Simulation summary

(112̄0) trigonal O₆SnSrTe surface in P312, #149, 8.0 Å thick by SCAN+rVV10 -> theoretical bandgap 2.2 eV